Computed values

We ran CHGNet 0.3.0 (machine-learned potential) on BaMnO$_2$S (space group P4/mmm) and found that its min. optical phonon freq. at Γ (imag. as negative) is -91.70 1/cm. We ran PBE on Pd2ZnBi (space group Fm-3m) and found that its DOS near E$_F$ (about ±0.2 eV) is 0.300 states/eV per atom, its mean magnitude of the group velocity on the Fermi surface is 7.613 10⁵ m/s, its elastic tensor component C$_{11}$ is 119.8 GPa, its elastic tensor component C$_{12}$ is 94.38 GPa and its elastic tensor component C$_{44}$ is -5.30 GPa. When O$_9$RuV$_3$ (space group C2/c) is calculated with r²SCAN, the largest local spin magnetic moment μ$_{spin}$ is 0.880 μB. We ran MACE-MPA-0+D3(BJ) (machine-learned potential) on ordered Sn$_{0.25}$Ge$_{0.5}$Si$_{0.25}$O$_2$ (space group Pmmm) (+1% uniaxial deformation along [010]) and found that its E$_{strained}$ − E$_{unstrained}$ is 1.214 meV per atom and its tension-positive uniaxial stress is 3.905 GPa.